Simulation summary

[GGA-PBEsol] Cs2PbGeCl6 [#225]: transverse elastic wave velocity in the polycrystal = 1.757 km s⁻¹, Debye temperature from elastic constants = 184.8 K